According to r2SCAN, a (100)-oriented orthorhombic Al2 Mg1 P4 Si1 surface (No. 31) has a surface energy of 0.88 J/m2.
According to r2SCAN, a (110)-oriented orthorhombic Al1 In2 N3 surface (No. 36) has a surface energy of 1.77 J/m2.
At the r2SCAN level, a (10-10)-oriented hexagonal Cu1 La3 S7 Sn1 surface (No. 173) shows a surface energy of 0.60 J/m2.
According to r2SCAN, a (110)-oriented cubic Cu4 La1 Pt1 surface (No. 216) has a surface energy of 1.22 J/m2.
At the r2SCAN level, a (01-1)-oriented triclinic Al3 Ge2 K3 Li1 Na3 O12 surface (No. 1) (remark: perhaps lowered by a distortion) shows a surface energy of 0.87 J/m2.
At the PBEsol level, the (010) surface of orthorhombic disilicon dinitride oxide (Si2ON2) (No. 36) shows a surface energy of 2.17 J/m2.
At the r2SCAN level, the (011) surface of Mg2Ni3Pt (Cmcm) shows a surface energy of 1.62 J/m2.
According to r2SCAN+rVV10, a (100)-oriented cubic As1 Pt1 Ru1 surface (No. 225) has a surface energy of 1.76 J/m2.